VPtSe2Te2, sheet, on the lattice of TaPtSe2Te2
functional: optB86b-vdW
calculated band gap: 0.00 eV

In₃NiPt [P2/m, monoclinic]
functional: DFT-PBEsol
calculated band gap: 0.00 eV